C2 Hf1 Si1 Zr3 [Cmcm, No. 63] | GGA-PBEsol | theoretical band gap 0.0 eV
Bi1 La2 Te2 Y1 [Imm2, No. 44] | HSE12 | volume 33 Å³/atom